Simulation summary

compound & case & method & remark & net Cu gain per ALD cycle at a substrate temperature of 300 °C [atoms/nm²] \\
\hline
thermal ALD of Cu on Cu(111) from Cu(hfac)2, then O2, then NH3 & doses: 10 Pa for 2 s then 100 Pa for 10 s then 100 Pa for 10 s, with 5 s purges, hfac: hexafluoroacetylacetonate & a mean-field microkinetic model on optB88-vdW//rev-vdW-DF2 (worse than guessing on published processes) & this model missed its lab check; the precursor already loosens a ligand as it lands; the model has no sink for the precursor's carbon, so any that stays limits growth; saturation is unsure, as dense layers rebuild the surface; no growth of Cu; that may be false, as this functional puts deposition too far uphill; not yet steady & 0.15 \\